Computed values

RhSrSi<sub>2</sub> in P2<sub>1</sub>/m, no. 11; r2SCAN meta-GGA; NN Rh–Si separation 2.38 Å; distance between nearest silicon atoms 2.49 Å; NN Sr–Si separation 3.10 Å
Sc<sub>2</sub>TmNa<sub>3</sub>Se<sub>6</sub> in C2/m, no. 12; r2SCAN meta-GGA; NN Sc–Se separation 2.73 Å; NN Tm–Se separation 2.81 Å; NN Na–Se separation 2.94 Å
FeMg<sub>10</sub>O<sub>11</sub> in P-1, no. 2; r2SCAN+U; NN Mg–O separation 2.07 Å; NN Fe–O separation 2.10 Å
SrLaPd2Ge4 in Amm2; r2SCAN meta-GGA; NN Pd–Ge separation 2.46 Å; NN La–Ge separation 3.30 Å; NN Sr–Ge separation 3.33 Å
TaTiGe<sub>2</sub>Sb<sub>2</sub> in P4mm, no. 99; r2SCAN meta-GGA; distance between nearest germanium atoms 2.63 Å; NN Ti–Ge separation 2.74 Å; NN Ta–Ge separation 2.75 Å; NN Ti–Sb separation 2.85 Å; NN Ta–Sb separation 2.88 Å
ZnPtZr in P-62m, no. 189; r2SCAN meta-GGA; NN Pt–Zn separation 2.59 Å; NN Zr–Pt separation 2.81 Å
Al<sub>5</sub>Ni<sub>2</sub>Ti in I4/mmm, no. 139; r2SCAN meta-GGA; NN Ni–Al separation 2.40 Å; NN Ti–Al separation 2.77 Å
YNb2Fe2 in I4/mmm; r2SCAN meta-GGA; distance between nearest iron atoms 2.27 Å; NN Nb–Fe separation 2.53 Å; NN Y–Fe separation 3.22 Å